Relaxed structures from a DFT study of an O vacancy near the interface of amorphous HfO2 on amorphous In2O3

They can include metastable forms and reference structures, such as a clean host or a free molecule. Learned potentials proposed many of the starting structures, and made any amorphous part.

A periodic cell (Hf40In52O157, charge +2), relaxed in r2SCAN:
249
Lattice="11 0 0 0 11 0 0 0 26.2338" pbc="T T T"
O 10.874 9.53 0.029
Hf 7.695 8.217 0.226
O 5.83 9.521 0.238
Hf 5.544 5.516 0.314
O 9.502 7.199 0.281
O 10.98 4.615 0.43
O 3.873 6.507 0.542
In 9.815 0.265 0.612
O 1.07 0.85 0.567
In 1.787 5.75 0.611
O 7.716 0.916 0.731
O 2.712 3.725 0.986
O 2.808 9.685 1.135
In 5.715 0.375 1.38
In 0.767 2.932 1.411
In 4.356 8.327 1.464
O 3.765 1.299 1.581
O 6.493 7.278 1.698
O 8.651 9.387 1.689
O 9.915 2.007 1.863
In 10.684 8.352 1.919
In 7.931 2.858 2.028
O 5.551 4.636 2.083
O 1.466 7.275 2.125
In 2.134 0.156 2.463
O 6.085 2.047 2.635
In 4.172 3.08 2.689
O 1.02 4.76 2.902
O 8.225 4.677 3.102
O 0.192 10.196 3.088
O 5.6 10.137 3.184
O 1.376 1.949 3.285
In 7.444 9.102 3.326
O 4.243 7.46 3.42
In 6.458 5.925 3.45
In 10.148 5.325 3.608
O 9.947 7.439 3.729
In 2.345 6.418 3.799
In 10.298 1.368 3.872
O 8.256 1.897 4.034
O 3.488 4.477 4.19
In 6.334 0.895 4.51
O 2.678 10.498 4.483
O 4.328 1.934 4.619
O 7.09 7.537 4.555
O 10.412 3.381 4.71
In 1.554 3.581 4.667
In 4.226 8.988 4.877
O 7.849 10.353 4.942
In 0.793 9.546 5.048
O 2.231 8.002 5.317
In 8.281 3.537 5.394
O 6.392 4.935 5.378
O 1.237 5.552 5.572
In 8.92 7.469 5.648
O 10.696 0.41 5.671
O 9.212 5.442 5.692
In 4.794 3.63 5.792
In 3.19 0.81 6.088
O 6.695 2.322 6.162
O 5.101 10.615 6.155
O 1.825 2.505 6.442
O 10.344 8.824 6.466
In 8.976 10.497 6.631
O 4.604 7.817 6.663
In 10.727 4.866 7.026
In 2.609 6.655 6.999
In 6.016 6.235 7.077
O 4.172 5.099 7.232
O 7.544 7.804 7.209
O 9.628 2.976 7.332
O 4.214 2.227 7.437
In 0.318 1.475 7.483
O 1.864 10.774 7.526
In 5.99 1.203 7.744
In 5.738 9.185 7.881
O 1.566 4.955 8.114
O 7.403 10.638 8.087
O 10.092 6.458 8.297
O 10.121 10.978 8.383
In 2.942 3.504 8.456
O 7.272 5.052 8.512
O 1.714 7.626 8.619
In 0.295 9.117 8.553
O 4.7 10.798 8.948
In 8.237 7.043 9.078
In 8.665 3.311 9.19
O 5.949 7.528 9.184
O 1.531 2.015 9.307
In 2.636 0.142 9.498
O 6.622 2.251 9.477
In 0.686 5.982 9.689
O 10.431 4.221 9.781
O 9.508 8.756 9.752
In 8.6 10.664 9.977
O 4.048 4.023 10.133
In 6.02 4.373 10.057
O 1.287 9.867 10.452
O 9.325 1.619 10.568
In 5.582 0.735 10.712
In 0.362 2.782 10.925
O 6.659 9.929 10.905
O 7.848 4.076 11.094
O 3.603 0.856 11.242
O 7.904 7.117 11.202
In 5.705 7.852 11.233
O 3.588 7.29 11.337
O 1.639 4.653 11.383
O 0.397 7.072 11.448
O 5.763 5.696 11.801
In 9.604 8.153 11.842
In 1.985 8.485 11.846
In 3.634 5.253 11.854
O 8.923 10.162 12.205
In 8.277 2.432 12.272
O 6.557 1.258 12.462
O 0.993 1.516 12.643
O 10.245 3.545 12.649
In 7.748 5.522 12.621
In 0.224 5.371 12.836
In 3.103 1.949 12.878
O 4.277 3.583 13.058
O 5.823 8.595 13.248
In 7.005 10.32 13.164
In 10.553 10.968 13.19
O 0.072 8.969 13.32
O 9.42 6.569 13.437
O 3.016 9.002 13.58
O 9.251 1.499 13.894
O 7.193 3.791 13.929
O 1.524 3.978 14.189
O 4.165 5.991 14.25
O 0.963 6.492 14.44
Hf 0.15 2.591 14.451
O 3.682 0.929 14.574
Hf 5.257 4.165 14.742
Hf 4.491 8.046 14.782
In 2.219 10.368 14.901
Hf 10.547 7.849 15.05
O 6.996 0.331 15.104
O 0.547 0.583 15.099
O 9.644 3.698 15.198
O 8.715 8.761 15.336
Hf 2.422 5.52 15.438
Hf 8.021 2.389 15.481
O 1.067 8.827 15.845
O 3.567 3.877 15.914
O 6.099 8.094 15.889
O 5.985 2.624 16.104
O 6.284 5.346 16.111
O 3.875 9.724 16.091
Hf 4.966 0.633 16.167
O 3.228 7.177 16.319
O 9.631 6.369 16.374
O 9.161 1.101 16.516
O 0.599 2.712 16.601
Hf 7.597 7.082 16.562
Hf 8.196 10.298 16.668
Hf 10.214 4.496 16.959
O 1.404 5.087 17.169
O 8.257 3.568 17.277
O 10.163 9.941 17.374
O 6.18 10.587 17.363
Hf 0.085 0.79 17.452
Hf 2.325 8.58 17.474
O 3.733 1.355 17.563
Hf 2.621 3.174 17.67
O 1.719 10.543 17.78
Hf 6.433 4.244 17.851
O 8.016 8.532 17.914
O 0.683 7.586 18.192
O 7.279 6.013 18.28
O 4.463 3.792 18.401
O 8.223 10.795 18.803
O 1.533 1.774 18.863
O 10.555 4.5 18.909
Hf 10.054 8.644 18.975
O 10.138 1.599 19.079
O 3.232 9.158 19.243
Hf 6.505 9.817 19.191
Hf 2.958 0.257 19.387
Hf 1.135 5.922 19.435
O 2.159 4.024 19.538
O 3.063 6.45 19.451
O 5.823 8 19.527
O 4.983 10.946 19.862
O 6.238 4.49 20.048
O 9.045 7.247 19.975
Hf 0.254 3.001 20.148
Hf 7.114 6.482 20.276
O 10.424 10.013 20.335
Hf 8.903 0.724 20.46
Hf 4.179 3.804 20.453
Hf 4 7.712 20.554
O 3.684 1.868 20.7
O 7.202 1.905 20.656
O 0.459 7.581 20.651
O 7.143 10.329 21.107
O 0.328 5.028 21.201
O 1.926 10.853 21.165
O 9.597 2.583 21.348
O 8.437 5.229 21.354
O 5.424 6.633 21.531
Hf 5.63 0.903 21.573
Hf 0.841 9.223 21.813
Hf 7.455 3.591 21.86
O 3.21 4.785 21.913
Hf 9.872 6.624 21.898
O 1.115 2.571 21.979
O 7.769 7.682 22.046
O 5.362 2.967 22.148
O 2.749 8.148 22.059
O 9.276 0.219 22.411
O 4.232 0.017 22.705
O 9.996 8.615 22.685
Hf 2.458 1.157 22.825
Hf 8.023 9.642 22.913
Hf 1.325 4.518 23.025
O 6.469 4.859 23.242
O 0.643 6.545 23.222
Hf 10.212 1.863 23.298
Hf 6.472 6.876 23.424
O 6.75 0.414 23.524
O 8.211 2.843 23.531
Hf 4.432 4.473 23.586
O 6.132 8.911 23.642
O 0.789 0.641 23.746
O 2.988 2.897 23.804
O 9.197 6.355 23.932
O 1.153 9.1 23.864
O 10.757 3.737 24
O 4.551 6.509 23.986
Hf 2.611 7.372 24.039
O 2.508 5.291 24.486
Hf 5.005 10.374 24.532
Hf 10.462 7.937 24.725
O 8.564 9.095 24.832
O 3.107 0.494 24.856
O 3.523 8.98 24.916
O 9.36 1.198 25.032
Hf 7.421 1.839 25.111
In 9.397 4.809 25.352
O 4.968 3.936 25.48
O 6.868 6.625 25.453
O 5.468 1.19 25.589
O 1.276 7.415 25.636
Hf 1.8 10.129 25.611
In 3.544 2.298 25.87
O 7.824 3.658 26.2

A periodic cell (Hf40In52O157), relaxed in r2SCAN:
249
Lattice="11 0 0 0 11 0 0 0 26.2338" pbc="T T T"
O 9.481 7.163 0.216
Hf 7.668 8.184 0.173
O 5.814 9.503 0.201
Hf 5.599 5.498 0.286
O 10.952 4.62 0.377
O 3.899 6.475 0.448
O 1.025 0.849 0.55
In 1.798 5.714 0.512
In 9.796 0.253 0.658
O 7.683 0.917 0.746
O 2.665 3.71 0.959
O 2.768 9.695 1.093
In 5.673 0.37 1.376
In 0.707 2.944 1.394
In 4.3 8.307 1.372
O 3.726 1.303 1.568
O 6.47 7.196 1.572
O 8.643 9.382 1.606
O 9.856 2.031 1.89
In 10.71 8.336 1.855
In 7.869 2.903 2.029
O 1.496 7.231 2.024
O 5.559 4.625 2.063
In 2.083 0.166 2.447
O 6.051 2.036 2.632
In 4.166 3.091 2.664
O 0.933 4.724 2.874
O 0.163 10.181 3.012
O 8.153 4.729 3.135
O 5.563 10.157 3.162
O 1.29 1.954 3.271
In 7.477 9.263 3.288
In 6.276 6.056 3.436
O 4.284 7.449 3.353
In 10.1 5.378 3.569
In 2.344 6.43 3.723
O 9.989 7.484 3.683
In 10.226 1.479 3.945
O 8.199 2.027 4.054
O 3.475 4.529 4.11
O 7.092 7.655 4.434
O 2.631 10.57 4.481
In 6.282 0.968 4.571
O 4.285 2.01 4.622
In 1.58 3.581 4.606
In 4.207 9.053 4.801
O 10.394 3.467 4.873
O 7.86 10.486 4.91
In 0.732 9.58 4.995
O 2.211 8.051 5.181
In 8.101 3.746 5.284
O 6.295 5.085 5.375
O 1.284 5.597 5.485
In 8.862 7.57 5.576
O 10.672 0.466 5.693
O 9.176 5.551 5.656
In 4.742 3.705 5.8
In 3.176 0.861 6.128
O 5.059 10.677 6.111
O 6.657 2.449 6.198
O 1.813 2.566 6.421
O 10.307 8.871 6.464
O 4.538 7.909 6.625
In 8.934 10.553 6.66
In 10.784 4.819 6.783
In 2.586 6.748 6.894
O 7.501 7.898 7.142
O 4.082 5.186 7.185
In 5.918 6.329 7.176
In 0.294 1.582 7.534
O 4.202 2.317 7.465
O 1.828 10.886 7.619
O 9.806 3.144 7.678
In 6.034 1.405 7.898
In 5.631 9.339 7.853
O 1.486 5.028 8.084
O 7.352 10.721 8.103
O 10.042 0.098 8.418
O 9.815 6.076 8.419
O 1.587 7.748 8.439
In 2.946 3.64 8.484
In 0.362 9.397 8.535
O 7.159 5.164 8.604
O 4.658 10.918 8.984
In 8.12 7.258 9.053
O 5.902 7.658 9.125
O 1.529 2.145 9.329
In 9.018 4.216 9.284
In 0.626 6.223 9.519
In 2.66 0.311 9.595
O 6.546 2.22 9.732
O 9.59 8.751 9.696
In 8.535 10.656 10.02
O 4.072 4.297 10.073
In 6.094 4.263 10.201
O 10.732 4.537 10.475
O 1.306 9.968 10.502
In 5.502 0.74 10.876
O 6.567 9.91 10.898
O 9.72 1.257 11.038
In 0.496 2.66 11.085
O 8.014 4.132 11.188
O 7.922 7.107 11.183
In 5.733 7.874 11.221
O 3.544 1.111 11.343
O 3.623 7.344 11.282
O 0.59 7.03 11.433
O 5.824 5.723 11.818
In 9.692 8.047 11.777
In 3.721 5.333 11.91
In 2.046 8.548 11.853
O 1.989 4.132 11.961
O 8.829 9.911 12.196
In 8.388 2.419 12.325
O 6.728 1.162 12.48
In 10.488 0.004 12.732
In 0.238 5.256 12.661
O 10.402 3.376 12.836
In 7.695 5.606 12.828
O 1.098 1.335 12.88
In 3.034 2.307 13.01
O 4.62 3.595 13.062
In 7.043 10.256 13.229
O 5.877 8.528 13.29
O 0.148 9.033 13.257
O 9.529 6.552 13.367
O 3.101 9.002 13.588
O 7.312 3.558 13.92
O 9.314 1.332 13.979
O 4.068 6.021 14.143
O 0.941 6.304 14.393
O 3.722 0.978 14.526
Hf 0.195 2.43 14.611
O 1.776 3.635 14.553
Hf 5.429 4.264 14.691
In 2.185 10.417 14.747
Hf 4.53 8.029 14.783
O 6.751 5.843 14.948
Hf 10.595 7.795 14.949
O 6.968 0.325 15.154
O 9.676 3.62 15.254
O 8.714 8.702 15.299
O 0.67 0.589 15.432
Hf 2.473 5.473 15.427
Hf 8.056 2.323 15.483
O 1.109 8.76 15.78
O 6.063 8.293 16.006
Hf 4.905 0.594 16.128
O 3.862 4.094 16.064
O 3.8 9.764 16.081
O 6.077 2.744 16.195
O 3.304 7.143 16.324
Hf 7.584 7.136 16.33
O 9.676 6.396 16.366
O 9.147 1.055 16.608
Hf 8.177 10.267 16.677
O 0.523 2.735 16.793
Hf 10.212 4.494 16.963
O 1.467 5.071 17.2
O 8.301 3.597 17.343
Hf 2.353 8.57 17.41
O 10.148 9.868 17.351
O 6.156 10.638 17.397
Hf 0.103 0.72 17.483
O 3.659 1.325 17.507
Hf 2.599 3.163 17.657
O 6.862 5.909 17.936
O 8.01 8.483 17.919
O 1.658 10.44 17.931
Hf 6.444 3.987 18.004
O 0.737 7.547 18.179
O 4.462 3.608 18.51
O 8.201 10.775 18.804
O 1.551 1.731 18.904
O 10.564 4.491 18.924
Hf 10.046 8.557 18.893
O 10.137 1.562 19.137
O 3.303 9.084 19.22
Hf 6.483 9.808 19.168
Hf 2.938 0.209 19.4
Hf 1.146 5.88 19.404
O 2.146 3.967 19.547
O 3.097 6.34 19.476
O 5.841 7.976 19.534
O 9.065 7.042 19.818
O 4.97 10.966 19.857
O 6.35 4.376 20.005
Hf 0.236 2.97 20.148
Hf 7.112 6.428 20.076
O 10.358 9.913 20.302
Hf 8.891 0.689 20.457
Hf 4.127 3.739 20.498
Hf 4.015 7.638 20.53
O 7.188 1.878 20.644
O 0.432 7.515 20.623
O 3.615 1.822 20.791
O 7.11 10.323 21.099
O 0.31 4.986 21.208
O 1.891 10.798 21.163
O 9.555 2.579 21.371
O 8.365 5.224 21.352
O 5.473 6.459 21.41
Hf 5.618 0.872 21.577
Hf 9.846 6.574 21.842
Hf 0.807 9.166 21.757
Hf 7.468 3.553 21.87
O 3.159 4.751 21.929
O 7.759 7.682 21.904
O 1.072 2.524 21.995
O 2.737 8.092 22.01
O 5.357 2.954 22.127
O 9.285 0.18 22.406
O 9.975 8.565 22.643
O 4.219 10.968 22.692
Hf 2.447 1.123 22.817
Hf 8.012 9.597 22.865
Hf 1.294 4.489 23.024
O 0.605 6.513 23.214
Hf 10.196 1.83 23.313
O 6.463 4.794 23.28
Hf 6.501 6.815 23.3
O 6.739 0.381 23.521
O 8.203 2.807 23.552
Hf 4.42 4.458 23.587
O 6.122 8.858 23.581
O 0.786 0.63 23.792
O 2.967 2.872 23.795
O 4.542 6.503 23.845
O 1.142 9.086 23.801
O 9.142 6.329 23.858
O 10.726 3.713 23.999
Hf 2.608 7.361 23.992
O 2.496 5.284 24.481
Hf 5.007 10.334 24.513
Hf 10.446 7.911 24.674
O 3.111 0.468 24.836
O 8.545 9.06 24.777
O 3.506 8.953 24.889
O 9.342 1.168 25.054
Hf 7.403 1.808 25.125
In 9.352 4.817 25.324
O 6.858 6.614 25.348
O 4.934 3.919 25.473
O 5.448 1.164 25.575
O 1.264 7.417 25.586
Hf 1.758 10.129 25.561
In 3.514 2.279 25.858
O 7.767 3.676 26.191
O 10.846 9.516 26.204

A periodic cell (Hf40In52O157, charge +2), relaxed in HSE06:
249
Lattice="11 0 0 0 11 0 0 0 26.2338" pbc="T T T"
O 10.866 9.533 0.047
Hf 5.501 5.559 0.326
O 9.49 7.224 0.328
Hf 7.686 8.192 0.258
O 5.782 9.514 0.274
O 10.97 4.577 0.428
O 3.817 6.519 0.549
In 9.81 0.26 0.618
O 1.056 0.866 0.566
In 1.746 5.731 0.648
O 7.719 0.887 0.732
O 2.699 3.714 0.984
O 2.763 9.716 1.127
In 5.713 0.385 1.388
In 0.763 2.913 1.404
In 4.282 8.344 1.439
O 3.767 1.314 1.593
O 6.452 7.222 1.665
O 8.621 9.372 1.725
O 9.914 1.978 1.882
In 10.675 8.358 1.935
In 7.948 2.846 2.02
O 5.538 4.656 2.087
O 1.445 7.27 2.129
In 2.12 0.171 2.463
O 6.1 2.065 2.62
In 4.185 3.098 2.682
O 1.014 4.766 2.896
O 8.26 4.672 3.068
O 0.196 10.19 3.097
O 5.621 10.212 3.215
O 1.36 1.957 3.282
In 6.538 5.911 3.417
O 4.181 7.568 3.403
In 7.429 9.172 3.366
In 10.159 5.327 3.607
In 2.338 6.452 3.802
O 10 7.425 3.754
In 10.3 1.402 3.896
O 8.262 1.936 4.048
O 3.479 4.498 4.173
In 6.334 0.945 4.51
O 7.148 7.538 4.497
O 2.659 10.533 4.498
O 4.341 1.979 4.618
In 1.565 3.598 4.649
O 10.427 3.402 4.731
In 4.19 9.031 4.892
In 0.782 9.561 5.045
O 7.836 10.403 4.973
O 2.216 8.024 5.333
In 8.286 3.551 5.41
O 6.392 4.966 5.362
O 1.255 5.562 5.568
In 8.938 7.47 5.638
O 10.688 0.424 5.674
O 9.212 5.444 5.679
In 4.79 3.676 5.778
In 3.194 0.851 6.083
O 6.694 2.356 6.163
O 5.077 10.652 6.161
O 1.818 2.513 6.418
O 10.337 8.843 6.462
In 8.983 10.506 6.64
O 4.617 7.861 6.659
In 10.738 4.875 6.995
In 2.599 6.672 6.994
In 6.013 6.268 7.06
O 4.167 5.149 7.204
O 7.55 7.8 7.181
O 4.216 2.28 7.422
O 9.65 3.005 7.355
In 0.331 1.487 7.48
O 1.878 10.817 7.543
In 5.986 1.24 7.738
In 5.737 9.228 7.875
O 1.555 4.957 8.112
O 7.403 10.668 8.075
O 10.063 6.415 8.292
O 10.132 10.994 8.377
In 2.947 3.534 8.456
O 7.255 5.085 8.515
O 1.672 7.622 8.592
In 0.321 9.164 8.56
O 4.714 10.845 8.944
In 8.235 7.068 9.058
In 8.688 3.338 9.203
O 5.974 7.6 9.181
O 1.541 2.045 9.305
In 2.66 0.186 9.501
O 6.624 2.276 9.466
In 0.657 5.987 9.672
O 9.528 8.773 9.74
O 10.432 4.233 9.84
In 8.603 10.673 9.97
O 4.067 4.075 10.102
In 6.037 4.384 10.052
O 1.355 9.864 10.429
O 9.319 1.626 10.555
In 5.604 0.767 10.706
In 0.388 2.795 10.937
O 6.678 9.971 10.891
O 7.852 4.074 11.095
O 3.631 0.919 11.225
O 7.922 7.126 11.182
In 5.724 7.86 11.228
O 3.617 7.285 11.335
O 1.657 4.664 11.391
O 0.412 7.078 11.433
In 3.653 5.251 11.842
O 5.784 5.706 11.791
In 9.617 8.155 11.824
In 2.011 8.47 11.813
O 8.932 10.158 12.205
In 8.302 2.437 12.264
O 6.584 1.273 12.453
O 1.003 1.507 12.634
In 7.76 5.527 12.6
O 10.269 3.543 12.655
In 0.238 5.369 12.823
In 3.114 1.945 12.891
O 4.274 3.586 13.058
In 7.012 10.339 13.144
O 5.809 8.637 13.221
In 10.55 10.961 13.201
O 0.05 8.965 13.318
O 9.427 6.564 13.404
O 2.993 8.988 13.561
O 9.259 1.498 13.883
O 7.204 3.809 13.925
O 1.535 3.962 14.194
O 4.171 5.984 14.249
Hf 0.161 2.58 14.446
O 0.953 6.464 14.44
O 3.677 0.905 14.566
Hf 5.271 4.163 14.741
Hf 4.489 8.039 14.765
In 2.216 10.343 14.89
Hf 10.539 7.828 15.031
O 7.008 0.314 15.099
O 0.559 0.567 15.078
O 9.655 3.676 15.2
Hf 2.426 5.505 15.431
O 8.723 8.733 15.378
Hf 8.029 2.379 15.472
O 1.047 8.818 15.841
O 3.582 3.879 15.921
O 6.104 8.043 15.852
O 5.989 2.604 16.08
O 6.29 5.323 16.129
O 3.872 9.709 16.068
Hf 4.968 0.618 16.158
O 3.215 7.18 16.295
O 9.617 6.344 16.368
O 9.173 1.089 16.502
O 0.607 2.693 16.598
Hf 7.599 7.073 16.585
Hf 8.202 10.292 16.684
Hf 10.216 4.476 16.956
O 1.411 5.067 17.162
O 8.255 3.555 17.269
O 6.169 10.553 17.347
O 10.153 9.941 17.419
Hf 0.085 0.777 17.457
Hf 2.313 8.572 17.462
O 3.736 1.335 17.555
Hf 2.63 3.16 17.665
O 1.718 10.53 17.781
Hf 6.437 4.233 17.859
O 8.009 8.531 17.936
O 0.685 7.565 18.194
O 7.269 6 18.299
O 4.477 3.756 18.411
O 8.184 10.831 18.795
O 1.542 1.761 18.859
O 10.57 4.478 18.9
Hf 10.06 8.612 18.995
O 10.15 1.575 19.085
O 3.235 9.145 19.226
Hf 6.497 9.809 19.187
Hf 2.957 0.241 19.389
Hf 1.141 5.901 19.434
O 2.169 4.007 19.531
O 3.058 6.445 19.464
O 5.82 7.993 19.547
O 4.982 10.931 19.873
O 9.028 7.237 19.997
Hf 0.26 2.982 20.145
O 6.232 4.479 20.064
Hf 7.103 6.472 20.298
O 10.403 9.989 20.348
Hf 8.904 0.704 20.464
Hf 4.184 3.775 20.459
O 0.437 7.571 20.643
Hf 3.988 7.715 20.559
O 3.681 1.84 20.717
O 7.207 1.892 20.686
O 7.149 10.309 21.108
O 0.33 5.003 21.188
O 1.923 10.825 21.166
O 9.617 2.542 21.351
O 8.434 5.212 21.365
O 5.406 6.64 21.541
Hf 5.64 0.879 21.585
Hf 0.829 9.203 21.829
Hf 7.439 3.584 21.878
O 3.217 4.759 21.909
Hf 9.87 6.605 21.911
O 1.127 2.55 21.974
O 7.763 7.651 22.082
O 2.731 8.144 22.065
O 5.361 2.945 22.155
O 9.272 0.191 22.419
O 4.234 0.007 22.717
O 9.986 8.584 22.703
Hf 2.475 1.151 22.813
Hf 8.016 9.621 22.925
Hf 1.333 4.499 23.007
O 6.449 4.859 23.234
O 0.668 6.529 23.181
Hf 10.221 1.828 23.293
Hf 6.426 6.879 23.436
O 6.746 0.396 23.53
O 8.222 2.83 23.538
Hf 4.418 4.462 23.599
O 6.113 8.912 23.646
O 0.81 0.612 23.74
O 2.995 2.883 23.807
O 1.123 9.071 23.888
O 10.778 3.695 23.99
O 9.254 6.31 23.97
O 4.524 6.503 24.008
Hf 2.574 7.353 24.053
O 2.506 5.27 24.463
Hf 4.988 10.364 24.549
Hf 10.44 7.918 24.752
O 8.537 9.059 24.844
O 3.115 0.51 24.864
O 3.482 8.988 24.923
O 9.369 1.165 25.028
Hf 7.434 1.806 25.113
In 9.418 4.725 25.32
O 6.852 6.62 25.446
O 4.966 3.948 25.495
O 5.474 1.18 25.598
O 1.23 7.343 25.633
Hf 1.773 10.168 25.59
In 3.561 2.306 25.877
O 7.871 3.6 26.197

A periodic cell (Hf40In52O157), relaxed in HSE06:
249
Lattice="11 0 0 0 11 0 0 0 26.2338" pbc="T T T"
O 10.871 9.494 0.027
Hf 7.714 8.119 0.246
Hf 5.546 5.519 0.348
O 9.515 7.165 0.298
O 5.786 9.464 0.291
O 10.992 4.54 0.403
O 3.851 6.468 0.535
In 9.832 0.232 0.64
O 1.043 0.852 0.575
In 1.78 5.682 0.593
O 7.737 0.842 0.744
O 2.711 3.674 0.994
O 2.741 9.709 1.103
In 5.727 0.352 1.401
In 0.759 2.899 1.423
In 4.235 8.316 1.391
O 3.783 1.289 1.61
O 6.489 7.141 1.631
O 8.639 9.323 1.704
O 9.899 1.961 1.919
In 10.717 8.323 1.912
In 7.944 2.86 2.041
O 5.57 4.622 2.119
O 1.491 7.228 2.079
In 2.105 0.163 2.454
O 6.119 2.03 2.629
In 4.202 3.083 2.701
O 1.006 4.746 2.9
O 8.3 4.736 2.951
O 0.215 10.157 3.072
O 1.353 1.956 3.295
O 5.64 10.227 3.256
In 6.588 5.91 3.432
O 4.184 7.604 3.372
In 7.467 9.224 3.368
In 10.16 5.324 3.62
In 2.35 6.465 3.792
O 10.068 7.43 3.757
In 10.28 1.467 3.948
O 8.247 2.05 4.119
O 3.491 4.525 4.168
O 7.205 7.568 4.461
O 2.659 10.584 4.517
In 6.34 0.985 4.575
O 4.363 2.033 4.654
In 1.584 3.615 4.657
O 10.445 3.434 4.795
In 4.201 9.079 4.864
In 0.782 9.595 5.036
O 7.889 10.473 4.954
O 2.224 8.056 5.297
O 6.424 5.014 5.407
In 8.306 3.575 5.576
O 1.289 5.591 5.57
In 8.973 7.507 5.639
O 10.697 0.471 5.695
O 9.229 5.48 5.669
In 4.796 3.745 5.812
In 3.203 0.894 6.135
O 6.687 2.394 6.242
O 5.071 10.706 6.171
O 1.819 2.543 6.42
O 10.353 8.9 6.457
O 4.628 7.94 6.632
In 8.989 10.544 6.671
In 10.772 4.941 7.002
In 2.618 6.739 6.99
In 6.019 6.356 7.142
O 4.181 5.231 7.216
O 7.597 7.856 7.169
O 9.644 3.119 7.446
In 0.335 1.58 7.534
O 4.207 2.37 7.461
O 1.887 10.915 7.622
In 5.991 1.378 7.886
In 5.71 9.35 7.88
O 1.568 5.017 8.139
O 7.397 10.767 8.066
O 10.073 6.429 8.302
O 10.124 0.103 8.393
In 2.969 3.62 8.556
O 7.277 5.144 8.602
O 1.667 7.691 8.552
In 0.391 9.295 8.589
O 4.705 10.965 9.008
In 8.277 7.169 9.069
O 5.953 7.669 9.097
O 1.514 2.17 9.367
In 8.712 3.501 9.358
In 2.671 0.357 9.607
O 6.615 2.372 9.612
In 0.686 6.068 9.701
O 9.581 8.858 9.682
O 10.455 4.363 10.006
In 8.624 10.792 9.996
O 4.054 4.213 10.17
In 6.043 4.471 10.174
O 1.393 9.969 10.43
O 9.322 1.8 10.623
O 6.69 9.998 10.813
In 5.601 0.795 10.867
In 0.37 2.894 11.097
O 7.942 7.296 11.16
In 5.689 7.998 11.155
O 3.631 1.131 11.33
O 7.829 4.243 11.307
O 3.586 7.433 11.265
O 0.473 7.155 11.436
O 1.681 4.741 11.543
O 5.747 5.897 11.71
In 9.702 8.261 11.8
In 2.008 8.595 11.861
In 3.667 5.421 11.956
O 9.047 10.27 12.057
In 8.288 2.57 12.43
O 6.757 1.158 12.494
O 0.988 1.601 12.733
In 7.678 5.864 12.713
O 10.248 3.676 12.865
In 0.236 5.508 12.945
In 3.074 2.214 13.029
O 4.44 3.71 13.119
O 5.829 8.688 13.169
In 7.211 10.242 13.228
O 0.206 9.052 13.283
In 10.497 10.99 13.327
O 9.508 6.782 13.383
O 3.113 9.101 13.543
O 9.286 1.558 14.005
O 7.196 3.447 14.157
O 1.594 3.962 14.242
O 3.99 6.101 14.162
O 3.659 1.024 14.609
Hf 0.143 2.658 14.588
O 6.75 5.982 14.556
O 0.786 6.456 14.73
Hf 4.518 8.113 14.711
O 8.745 9.292 14.675
Hf 5.415 4.317 14.801
In 2.259 10.443 14.836
O 0.522 0.556 15.123
Hf 10.452 8.043 15.119
O 6.908 0.351 15.151
Hf 2.438 5.522 15.515
Hf 7.95 2.211 15.613
O 9.675 3.622 15.616
O 1.198 8.856 15.724
O 6.173 8.403 15.818
O 3.614 3.887 15.936
O 3.872 9.772 16.074
Hf 4.94 0.638 16.2
O 5.923 2.612 16.257
O 9.248 6.543 16.291
O 3.331 7.212 16.319
Hf 7.174 6.82 16.42
Hf 8.085 10.068 16.484
O 9.148 0.827 16.591
O 0.899 2.464 16.598
O 5.749 5.37 16.708
O 10.033 9.342 16.9
Hf 9.442 4.734 17.243
Hf 0.102 0.785 17.396
O 1.738 5.07 17.363
Hf 2.264 8.536 17.39
O 8.06 3.273 17.479
O 6.252 10.71 17.472
O 3.675 1.189 17.631
Hf 2.588 3.145 17.645
O 7.812 8.356 17.764
O 1.527 10.433 17.874
Hf 6.28 4.015 18.007
O 0.661 7.497 18.138
O 4.413 3.482 18.559
O 10.605 4.453 18.796
Hf 9.892 8.591 18.806
O 8.478 10.361 18.818
O 1.507 1.69 18.942
O 10.097 1.537 19.046
Hf 6.567 9.669 19.12
O 3.176 9.059 19.197
Hf 2.925 0.165 19.373
Hf 1.196 5.828 19.364
O 5.829 7.844 19.406
O 2.135 3.902 19.633
O 3.123 6.303 19.571
O 9.023 7.131 19.862
O 4.972 10.727 19.913
Hf 0.241 2.928 20.128
O 6.169 4.482 20.069
Hf 7.114 6.388 20.235
O 10.482 9.867 20.248
Hf 8.954 0.572 20.431
Hf 4.096 3.658 20.522
Hf 4.011 7.684 20.518
O 7.221 1.783 20.611
O 0.468 7.408 20.648
O 3.666 1.697 20.789
O 7.193 10.226 21.059
O 0.284 4.895 21.184
O 1.922 10.739 21.212
O 9.602 2.451 21.345
O 8.421 5.123 21.307
Hf 5.64 0.762 21.538
O 5.461 6.647 21.519
Hf 0.832 9.083 21.735
Hf 7.451 3.476 21.845
Hf 9.895 6.512 21.844
O 1.102 2.457 21.992
O 3.204 4.703 21.977
O 7.801 7.572 22.014
O 2.761 8.062 22.049
O 5.385 2.846 22.128
O 9.338 0.091 22.378
O 10.004 8.495 22.652
O 4.266 10.93 22.738
Hf 2.489 1.063 22.811
Hf 8.043 9.54 22.895
Hf 1.325 4.433 23.007
O 6.451 4.777 23.199
O 0.664 6.444 23.186
Hf 10.244 1.757 23.283
Hf 6.462 6.801 23.389
O 6.788 0.301 23.523
O 8.222 2.747 23.514
Hf 4.432 4.397 23.626
O 6.146 8.83 23.636
O 0.839 0.578 23.825
O 3.016 2.81 23.817
O 1.13 9.014 23.837
O 9.25 6.24 23.925
O 10.771 3.622 23.997
O 4.547 6.436 23.98
Hf 2.597 7.299 24.017
O 2.503 5.213 24.489
Hf 5.02 10.296 24.549
Hf 10.459 7.849 24.702
O 8.562 8.977 24.808
O 3.153 0.445 24.877
O 3.491 8.925 24.916
O 9.378 1.087 25.02
Hf 7.455 1.736 25.109
In 9.425 4.685 25.311
O 6.875 6.555 25.418
O 4.983 3.897 25.523
Hf 1.758 10.128 25.536
O 5.5 1.118 25.595
O 1.249 7.313 25.605
In 3.567 2.251 25.885
O 7.887 3.542 26.181
